Calculated properties

compound	case	method	remark	shortest Ni–Si bond [Å]	length of the longest nickel–silicon bond [Å]	surface–adsorbate Ni–Cl bond length [Å]
clean NiSi(010) (Pnma setting, b the shortest axis)	surface Ni atom (bonded to 4 Si, and to Cl of the adsorbate; 0.2 Å above the adsorbate-free surface's top heavy atom) beside intact adsorbed TiCl4, at a coverage of 0.89/nm²	r²SCAN+rVV10	the thin slab distorts; the surface is metastable, as it has a lower form; may be in another magnetic state; at best metastable, as a reacted form is lower	2.25	2.38	2.28